{"compound": "lithium niobate-type ZnGeO3", "system": "neutral Ge-site vacancy (VGe), Ge-rich", "method": "r2SCAN meta-GGA", "total moment difference (final − initial) [μ_B]": 0.0}
{"compound": "Sr6YMn(BO3)6", "space_group": "P-1", "system": "neutral B vacancy, site 2i at 0.38 0.3 0.04, B-rich", "method": "r2SCAN+U", "total moment difference (final − initial) [μ_B]": -1}
{"compound": "MgZnS2", "space_group": "P-4m2", "system": "neutral Mg vacancy, Mg-rich", "method": "r2SCAN meta-GGA", "total moment difference (final − initial) [μ_B]": 0.0}
{"compound": "La2 O5 Si1", "space_group": "C2/c", "system": "neutral Si-site vacancy (VSi), Si-rich", "method": "r2SCAN meta-GGA", "total moment difference (final − initial) [μ_B]": 0.0}
{"compound": "B6 Ba2 Ca1 O12", "space_group": "R-3", "system": "neutral Ca-site vacancy (VCa), Ca-rich", "method": "r2SCAN meta-GGA", "total moment difference (final − initial) [μ_B]": 0.0}
{"compound": "Hf1 O3 Sr1", "space_group": "Pnma", "system": "neutral Hf-site vacancy (VHf), Hf-rich", "method": "r2SCAN meta-GGA", "total moment difference (final − initial) [μ_B]": 0.0}
{"compound": "Ca1 Mo1 O5 Si1", "space_group": "C2/c", "system": "neutral Si-site vacancy (VSi), Si-rich", "method": "r2SCAN+U", "total moment difference (final − initial) [μ_B]": 0.0}
{"compound": "Fe-langasite Sr3Fe3NbSi2O14", "system": "neutral Nb-site vacancy (VNb), Nb-rich", "method": "r2SCAN+U", "total moment difference (final − initial) [μ_B]": 1}